Q: What does GGA-PBE give for ordered In0.5Al0.5P in P-4m2, No. 115 (+0.8% biaxial strain parallel to (001))?
A: The out-of-plane strain normal to (001) is -0.839 %.